{"compound": "AgTlSe", "space_group": "Pnma", "system": "(010) surface, film 9.2 angstroms in thickness", "method": "DFT-LDA", "remark": "doubtful: it includes the strain energy of another functional's geometry", "E_surf [J m-2]": 0.41}
{"compound": "Li2TaNbO6", "space_group": "R3", "system": "Hg substituting for Li (site 1 of 2), 1 in 8", "method": "SevenNet-0 (machine-learned potential)", "substitutional energy [eV]": 4.46}
{"compound": "Fe3CoB2", "space_group": "Fmm2", "system": "(110) surface, film 7.2 angstroms in thickness", "method": "DFT (PBE)", "WF [eV]": 4.33}
{"compound": "Hf3SnO8", "space_group": "Immm", "system": "neutral Hf vacancy (site 2 of 2), 24-atom cell", "method": "mBJ", "remark": "doubtful", "computed width of the largest electronic gap close to EF [eV]": 2.969, "computed E_gap (HOMO-LUMO) [eV]": 0.757}
{"compound": "TaNbC2", "space_group": "Pmm2", "method": "DFT (PBE)", "lattice parameter a [Å]": 3.052, "b-axis length [Å]": 2.877, "c-axis lattice parameter [Å]": 5.283, "crystallographic density Dx [g/cm³]": 10.66, "average nearest-neighbor distance ⟨dNN⟩ [Å]": 2.270, "mean interatomic distance between carbon and its 6 nearest neighbouring atoms [Å]": 2.274}
{"compound": "HfZrTaSe6", "space_group": "P312", "system": "sheet, 1 layer", "method": "rev-vdW-DF2", "WF [eV]": 5.09}
{"compound": "RbKCl2", "space_group": "P4/mmm", "system": "(110) surface, film 12.5 angstroms in thickness", "method": "MACE-MPA-0 (machine-learned potential)", "E_surf [J m-2]": 0.13}
{"compound": "HfTiS4", "space_group": "Pc", "system": "(010) surface, film 6.2 angstroms in thickness", "method": "DFT (PBE)", "computed min. direct gap [eV]": 1.272}
{"compound": "Al3NPAs", "space_group": "P3m1", "method": "DFT (PBEsol)", "computed E_gap (HOMO-LUMO) [eV]": 0.000}
{"compound": "WNb2", "space_group": "P-3m1", "system": "neutral vacant W site, 27-atom supercell under +1% (0001) biaxial strain ({111} of the parent cubic lattice)", "method": "DFT (PBE)", "density of electronic states g(E) within roughly 0.4 eV on either side of the Fermi level [states/eV per atom]": 1.012}
{"compound": "SnGe", "space_group": "P3m1", "system": "Pb on the Ge site (site 1 of 3), 1 out of 12", "method": "LDA+SOC", "remark": "doubtful: it includes the strain energy of another functional's geometry", "substitutional energy [eV]": 0.56}
{"compound": "WMoO6", "space_group": "Pm", "system": "2D sheet, 2 monolayers", "method": "vdW-DF-C09", "energy of cleavage [J m-2]": 0.57}
{"compound": "In5As4Sb", "space_group": "I-4m2", "method": "DFT (PBEsol)", "formation enthalpy [eV atom⁻¹]": -0.16}
{"compound": "GaAl2B2N5", "space_group": "R3m", "system": "C substituting for N (site 3 of 5), 20% C", "method": "vdW-DF-cx", "remark": "doubtful", "cell spin magnetic moment [μB]": 0.210, "largest atomic spin magnetic moment [μB]": 0.163}
{"compound": "rock-salt zinc(II) oxide", "system": "(110) surface, film 7.7 angstroms in thickness", "method": "DFT-LDA", "computed E_gap [eV]": 0.00, "lab value": "bulk ZnO (P63mc): band gap = 3.2 eV (300 K)"}
{"compound": "Bi3SbTe6", "space_group": "Cm", "system": "2D sheet, 1 monolayer", "method": "hybrid DFT (HSE06)", "computed E_gap [eV]": 1.35}